Simulation summary

Within PBEsol+D3, the gallium aluminum nitride GaAl2N3 (#8) (Cm ordering, 39% unlike pairs) (remark: doubtful: it includes the strain energy of another functional's geometry) is found to have an enthalpy of formation of -1.42 eV/atom.